Calculated properties

[r2SCAN+U] La₃Cr₂CmV₂O₁₂ (space group Pmm2, no. 25): mean Bader charge (La) = 2.15 e, mean Bader charge (Cr) = 1.85 e, mean Bader charge (Cm) = 2.13 e, mean Bader charge (V) = 1.94 e, mean Bader charge (O) = -1.35 e
[DFT-r2SCAN] NbPdAu₂ (space group P4/mmm, no. 123): mean Bader charge (Nb) = 1.11 e, mean Bader charge (Pd) = -0.02 e, mean Bader charge (Au) = -0.55 e
[DFT-r2SCAN] Sc₇Au₃N₂ (space group Cmmm, no. 65): mean Bader charge (Sc) = 1.60 e, mean Bader charge (Au) = -2.40 e, mean Bader charge (N) = -2.00 e
[r2SCAN+U] K₂CaNpF₈ (space group I4̄m2, no. 119): mean Bader charge (K) = 0.89 e, mean Bader charge (Ca) = 1.72 e, mean Bader charge (Np) = 2.83 e, mean Bader charge (F) = -0.79 e
[DFT-r2SCAN] Nb₂WZn (space group P4/mmm, no. 123): mean Bader charge (Nb) = 0.72 e, mean Bader charge (W) = -0.75 e, mean Bader charge (Zn) = -0.69 e
[r2SCAN+rVV10] K2PtTeS (space group Imm2): mean Bader charge (K) = 0.79 e, mean Bader charge (Pt) = -0.25 e, mean Bader charge (Te) = -0.47 e, mean Bader charge (S) = -0.86 e
[r2SCAN+rVV10] C₁₄H₁₈Br₂N₂Pd (space group P1̄, no. 2): mean Bader charge (N) = -1.27 e, mean Bader charge (H) = 0.06 e, mean Bader charge (Pd) = 0.65 e, mean Bader charge (C) = 0.13 e, mean Bader charge (Br) = -0.51 e
[DFT-r2SCAN] TaWMo (space group Fmm2, no. 42): mean Bader charge (Ta) = 0.40 e, mean Bader charge (W) = -0.28 e, mean Bader charge (Mo) = -0.11 e
[DFT-r2SCAN] Pr₂Zn₅Sn (space group Cmcm, no. 63): mean Bader charge (Pr) = 1.45 e, mean Bader charge (Zn) = -0.36 e, mean Bader charge (Sn) = -1.10 e
[DFT-r2SCAN] Ca₂Ag₃Al (space group P6₃/mmc, no. 194): mean Bader charge (Ca) = 1.35 e, mean Bader charge (Ag) = -0.93 e, mean Bader charge (Al) = 0.11 e
[DFT-r2SCAN] BaSrPdAu (space group F-43m): mean Bader charge (Ba) = 1.18 e, mean Bader charge (Sr) = 1.34 e, mean Bader charge (Pd) = -1.30 e, mean Bader charge (Au) = -1.22 e
[DFT-r2SCAN] Mn₂CoIn (space group Imm2, no. 44): mean Bader charge (Mn) = 0.31 e, mean Bader charge (Co) = -0.41 e, mean Bader charge (In) = -0.21 e
[r2SCAN+rVV10] TlAgCeBr₆ (space group P3̄1c, no. 163): mean Bader charge (Tl) = 0.73 e, mean Bader charge (Ag) = 0.56 e, mean Bader charge (Ce) = 2.05 e, mean Bader charge (Br) = -0.56 e
[r2SCAN+U] NpPu2F11 (space group Ibam): mean Bader charge (Np) = 2.91 e, mean Bader charge (Pu) = 2.65 e, mean Bader charge (F) = -0.75 e
[DFT-r2SCAN] K₂SrZn₂H₈ (space group R3̄m, no. 166): mean Bader charge (K) = 0.81 e, mean Bader charge (Sr) = 1.58 e, mean Bader charge (Zn) = 0.62 e, mean Bader charge (H) = -0.55 e
[DFT-r2SCAN] Li₃NpSn₂S₆ (space group C2/m, no. 12): mean Bader charge (Li) = 0.91 e, mean Bader charge (Np) = 2.00 e, mean Bader charge (Sn) = 1.20 e, mean Bader charge (S) = -1.19 e